compound, symmetry, system, method, remark, result
the first transition state in the aqueous cleavage of the Ga-P bond of Ga(OH)2(H2O)-PH2 (a cluster model of GaP) by acid hydrolysis with H3O⁺, -, "1 further explicit water, etchant at 1 mol/L, hydrolysis; at this point: H transfer", ωB97M-V/SMD//B3LYP-D4, -, Ga–P(leaving group) Wiberg bond index 0.80; charge of the central Ga in Knizia's intrinsic atomic orbital scheme 1.20 e; partial charge on the leaving phosphorus from intrinsic atomic orbital analysis 0.00 e
"Gd on the Hf sublattice at the 180° domain boundary on (110) in polar orthorhombic Hf0.5Zr0.5O2 (Pca2_1, No. 29)", -, "with the tetragonal pattern reversed and the polar layers in register, cations ordered in planes that alternate along c, charge -1, defect at (0.5, 0.5, 0) of the non-polar parent's cell, one defect per 74 Å² of wall", LDA on r2SCAN+rVV10 geometries, "not checked against measurements; uncorrected for its images' field, which can attract the wall", "defect binding energy at the domain wall, where positive values favor binding 0.162 eV; absolute difference in defect energy between the two domains 0.000 eV"
"bare Si(100), with buckled dimers (p(2×2))", -, "recoil ejection of Si from the surface, kick 25° from the outward normal at a random open azimuth to the Si atom, which has 3 Si-Si bonds to the surface and is outermost, 1.18 nm² cell at 0 K", r2SCAN molecular dynamics, "this method missed its lab check on differences between elements' cohesive energies; from the kinematics of one elastic head-on hit from behind, so not a sputtering threshold", lowest helium ion kinetic energy that can impart the threshold recoil 21.3 eV; lowest neon ion kinetic energy that can impart the threshold recoil 9.56 eV; lowest argon ion kinetic energy that can impart the threshold recoil 9.60 eV; lowest krypton ion kinetic energy that can impart the threshold recoil 12.4 eV; lowest xenon ion kinetic energy that can impart the threshold recoil 16.0 eV; threshold electron energy for knock-on ejection 108 keV
InAl7N8, Cm, "interstitial C, an ordered alloy, with the pure elements as reservoirs", HSE06 hybrid DFT, a lower state may be missing; not checked against measurements, formation energy at the VBM for charge state -1 9.23 eV; formation energy at the VBM for charge state -2 13.24 eV
"AlN (wurtzite), Zn content 8.33% and Zr content 8.33% of cation sites", -, "(0001) film at -2% biaxial strain, one quasi-random Al40Zn4Zr4N48 cell", r2SCAN meta-GGA, the same calculation in r2SCAN+rVV10 missed its lab check, εxx^∞ (x ⊥ c) 4.66; εzz^∞ (z ∥ c) 4.97
shorted capacitor of polar (Pca21) Hf0.5Zr0.5O2 (001) on W(110) and under Mo(110), -, "8 cation planes thick, ordered alloy, bcc W and bcc Mo strained to fit the film, abrupt single-domain model, polarization counted from cubic fluorite, polarized toward the top interface", TASK on r2SCAN+rVV10 geometries, the same calculation in HSE06 missed its lab check, Φn (P pointing away from the interface) 1.87 eV; electron barrier Φe at the interface with positive bound polarization charge 1.74 eV; φBp at the interface where P points from the electrode into the film 3.47 eV; Φp (P pointing toward the interface) 3.60 eV
amorphous Ga-Zn oxide (Ga:Zn = 1:1), -, "Ga atom (bonded to 4 O; 3.77 Å from the defect) at interstitial H (charge +1; as a hydroxyl; nearest metals Zn at 2.3 Å, Zn at 2.4 Å, Zn at 2.5 Å, Zn at 2.8 Å and Zn at 3.2 Å)", HSE06 on r2SCAN geometries, such values missed their lab check; a learned potential made the glass, nuclear quadrupole coupling constant C_Q of ⁷¹Ga 18.0 MHz
amorphous SiO2 with 4.1 OH per nm², -, "reaction O-H* + Ru(EtCp)2 → O-Ru(EtCp)* + EtCpH (Ru(EtCp)2 = bis(ethylcyclopentadienyl)ruthenium) at a full inhibitor layer of bis(dimethylamino)dimethylsilane (bound by SiMe2(NMe2)2 + H* → SiC4H12N* + C2H7N; 2.1 per nm²), 1.45 nm² cell, gas at 10 Pa", transition-state theory on r2SCAN+rVV10, not checked against measurements; one patch of a glass that a learned potential made; the slab has a lower form; with estimated vibrations, "Arrhenius activation energy of the reaction from the adsorbed state at 250 °C 3.05 eV; log10(ν / s⁻¹) of the reaction out of the adsorbed state at 250 °C 11.1; log10 k_fwd (k_fwd in s⁻¹, adsorbed reactant) at 250 °C -18.3; common logarithm of the rate coefficient for the reverse process (per second) at 250 °C 7.0; Arrhenius activation energy for product desorption into the gas phase at 250 °C 0.52 eV; log10 of the pre-exponential of the product desorption step in s⁻¹ at 250 °C 17.7"